formula, symmetry, system, functional, remark, isotropic hyperfine constant a(²⁵Mg) [MHz], axial component b of the ²⁵Mg hyperfine tensor (A∥ = A_iso + 2b) [MHz]
4H-SiC, P63mc, "Ga on Si's site next to Mg on Si's site, 4H polytype, charge -1, spin 1, on the hexagonal site of Si and the quasi-cubic site of Si, about C1 symmetry, nucleus: Mg with 4 C at 2.06 to 2.16 Å, part of the defect, 2.11 Å from the atom with the most spin", DD-PBE0 on HSE06 geometries, the ground state is unsure; the isotropic part lacks core polarization, 4.83, 1.69